DFT results

Formula  Space group  Case  Functional  Remark  Result
Zr4N4Cl3Br  -  sheet  r²SCAN  doubtful  E_vac − E_VBM 6.81 eV
Ni2P  P-62m  neutral Ni vacancy (4-fold site), 27-atom cell, Ni-rich  GGA-PBE  doubtful: it includes the strain energy of another functional's geometry  defect formation enthalpy ΔH_f 0.61 eV